When monoclinic HfPdSe₄ [#10] is calculated with rVV10, the energy of formation is -0.7 eV per atom.
We ran r²SCAN on hexagonal Hf₃In₂Ga₃ [#187] (remark: doubtful: it includes the strain energy of another functional's geometry) and found that its energy of formation is -0.2 eV per atom.
We ran LDA on tetragonal CrMn₂AlN [#123] and found that its energy of formation is -0.5 eV per atom.
When tetragonal ZrTaPdZn [#99] is calculated with PBEsol, the energy of formation is -0.2 eV per atom.
When cubic NiFe [#221] is calculated with PW91 (remark: doubtful: it includes the strain energy of another functional's geometry), the energy of formation is 0.1 eV per atom.
When rhombohedral ordered Ge₂.₅Si₀.₅N₄ [#166] is calculated with PBEsol+D3 (remark: doubtful: it includes the strain energy of another functional's geometry), the energy of formation is -0.4 eV per atom.
We ran PBEsol on hexagonal Ga₂AlN₃ [#186] and found that its energy of formation is -0.9 eV per atom.
We ran r²SCAN on monoclinic ordered AlP₀.₂As₀.₈ [#8] and found that its energy of formation is -0.7 eV per atom.
We ran PET-MAD-S 1.6 (machine-learned potential) on hexagonal HfRuN₂ [#187] and found that its energy of formation is -0.4 eV per atom.
When orthorhombic AlB₇N₈ [#44] is calculated with r2SCAN+rVV10 (remark: doubtful: it includes the strain energy of another functional's geometry), the energy of formation is -1.2 eV per atom.
We ran rSCAN on orthorhombic ordered Zr₀.₅Hf₀.₅Si [#59] (remark: doubtful: it includes the strain energy of another functional's geometry) and found that its energy of formation is -0.5 eV per atom.
We ran SevenNet-l3i5 (machine-learned potential) on trigonal Al₂Re [#164] and found that its energy of formation is -0.3 eV per atom.